* LaLu$_{2}$AlO$_{6}$ (Pmn2$_{1}$): SevenNet-0 (machine-learned potential) lowest zone-center optical phonon frequency (negative if imaginary) 18.43 1/cm